Calculated properties

According to derived from HSE06, and from the study of doping limits (r²SCAN, against HSE06's band edges), ZnO (F-43m) has an energy span from the hole-doping limit to the electron-doping limit of 4.44 eV.